Calculated properties

r2SCAN+rVV10 predicts that NiIn2Sb3 (space group C2/c) has a net magnetic moment of 0.00 μB/atom.
r2SCAN meta-GGA gives TiTaC (space group P3m1) a density of 9.93 g/cm³, a cohesive energy of 7.44 eV/atom and a states at Fermi level of 0.659 per eV per atom.
HSE06 hybrid DFT gives CuFe5O8 (space group P2/c) a computed band gap of 1.49 eV.
r2SCAN meta-GGA gives orthorhombic W3O5 (space group Pnnm) a computed least direct gap of 0.32 eV.